We ran r²SCAN+rVV10 on the etch step (*O)SiF3 + Cl(g) → *O• + SiClF3(g) (Cl• breaking the last Si-O back bond, from the Si side; once the site has reacted with 1 HF) on low-temperature quartz SiO2(0001) with 9.7 F per nm² (1.44 nm² surface cell) (remark: not checked against measurements; without the halogen atom's spin-orbit coupling) and found that its adsorption energy of the reactant in the initial state, negative when bound is -0.19 eV, its energy change of reaction, separated reactants to products after desorption is 1.35 eV and its reaction energy before product desorption, relative to the separated reactants is 0.85 eV.

When the etch step (*Si)2(*SiH)Si(OH) + HBr(g) → (*Si)2(*SiH)SiBr + H2O(g) (HBr replacing OH) on Si(100) 2×1 with each dimer OH-capped on one atom and H-capped on the other, the OH-capped atoms all on the same side of the row (1.18 nm² surface cell) is calculated with HSE06-D3(BJ)//r²SCAN+rVV10 (remark: not checked against measurements; a proton is already shared or passed in the adsorbed state; the surface is metastable, as it has a lower form), the adsorption energy of the reactant in the initial state, negative when bound is -0.57 eV.

When the reaction N-SiHCl2* + NH2 → N-SiCl2* + NH3 (hydrogen abstraction by a radical; following N-H* + SiHCl3 → N-SiHCl2* + HCl; the grafted Si is bonded to one NH of the surface) on β-Si3N4(0001) slab with 6.0 NH2 and 6.0 NH surface sites per nm² (1.50 nm² supercell) is calculated with rev-vdW-DF2//r²SCAN+rVV10 (remark: not checked against measurements; no other adsorption site was searched), the pre-reaction adsorption energy (negative = energetically favorable) is -0.26 eV.

We ran rev-vdW-DF2//r²SCAN+rVV10 on the etch step (*Ge)2(*GeF)GeF + MeOH(g) → (*Ge)2(*GeF)Ge(OCH3) + HF(g) (MeOH replacing F) on (2×1)-reconstructed Ge(100) surface with each dimer atom capped by a single F (1.28 nm² surface cell) (remark: not checked against measurements) and found that its energy of adsorption before reaction (negative = favourable) is -0.69 eV, its ΣE(isolated products) − ΣE(isolated reactants) is -0.05 eV, its energy of the adsorbed products relative to the separated reactants is -0.66 eV and its energy required to desorb the volatile reaction product is 0.61 eV.

We ran r²SCAN+rVV10 on the reaction O-H* + Sn(iPr)(NMe2)3 → O-Sn(iPr)(NMe2)2* + HNMe2 (first ligand exchange) on hydroxylated α-Al2O3(0001) slab carrying 15.3 bridging OH groups per square nanometre (1.37 nm² supercell) (remark: not checked against measurements) and found that its pre-reaction adsorption energy (negative = energetically favorable) is -1.31 eV, its final-state energy with the by-product desorbed, referenced to the isolated reactants is -1.22 eV, its energy of reaction ΔE_r at the most favourable site studied (reactants and products both separated) is -1.41 eV and its ΔE (separated reactants → adsorbed products, before desorption) is -0.68 eV.

When the ligand transfer F* + BCl3 → Cl* + BFCl2, which hands Cl to a top Al atom (originally bonded to 6 F) on α-AlF3(01-12) at the hexacoordinated surface site (1.92 nm² surface cell) is calculated with RPBE//r²SCAN+rVV10 (remark: not checked against measurements), the adsorption energy of the reactant in the initial state, negative when bound is 0.17 eV, the energy change of reaction, separated reactants to products after desorption is -0.12 eV, the reaction energy before product desorption, relative to the separated reactants is 0.22 eV and the desorption energy of the gaseous reaction product is -0.35 eV.

When the reaction SiCl2(g) + CH3* → CH2(SiHCl2)* (insertion in a surface bond) at a surface Si atom on otherwise hydrogen-terminated 4H-SiC(11-20) surface (next to one H-capped C atom, supercell area 1.07 nm²) is calculated with r²SCAN+rVV10 (remark: not checked against measurements), the pre-reaction adsorption energy (negative = energetically favorable) is -0.70 eV and the ΔE_rxn (separated reactants → product) is -1.92 eV.